DFT results

Compound & Space group & Theory & Result \\
\hline
tetragonal FeIr$_5$In$_4$ & P4/mmm & r2SCAN & In 5p electron count per atom (filled states) 2.1; occupied In 5p band center relative to the Fermi level -4.56 eV \\
orthorhombic LiBaClF$_2$ & Cmcm & r2SCAN & electron effective mass m$_n$* (density of states) 0.69 m0; effective DOS N$_c$ (T = 300 K) 1.4e+19 per cm³; energy separation to the next conduction band 0.28 eV; hole effective mass m$_p$* 4.3 m0; hole DOS mass m$_{dh}$ 10 m0; N$_v$ at 300 K 8.5e+20 per cm³ \\
Ti3NbSn2 & P-3m1 & r2SCAN & volume per atom 18.2 Å3/atom \\
Y4MgS2 & Cmcm & r²SCAN+rVV10 & enthalpy of formation -1.33 eV per atom \\